Calculated properties

Q: What does HSE06 hybrid DFT give for KAlH4 (P4/nbm)?
A: The energy of formation is -0.2 eV/atom.
When KAlH4 (Pnma) is measured, the formation enthalpy is -183.7 kJ/mol (single crystal, 298 K).